Simulation summary

When a defect pair of H in an interstitial position and H in an interstitial position (H_i–H_i) in monoclinic HfO2 (overall spin moment 1 μB when the defect charge is -1, 0 μB when it is -2, metastable arrangement when it is -1) is calculated with HSE06 hybrid DFT (remark: one charge is never the lowest (negative U); it has rearranged away from the named sites; the pair isn't bound at some charges; the carrier changes its orbital on the way; the host also self-traps holes; such barriers missed their lab check, and real ones can be far lower), the activation barrier for capture of a hole at charge -2, Marcus model is 0.15 eV.
We ran DD-r²SCAN on Sc in an interstitial position (Sc_i) in Si-I (total magnetization (μB): 1 for q = +2, 2 for q = +1) (remark: the spin is unsure; such barriers missed their lab check, and real ones can be far lower) and found that its activation barrier for capture of an electron at charge +2, Marcus model is 1.48 eV and its activation barrier for capture of a hole at charge +1, Marcus model is 0.76 eV.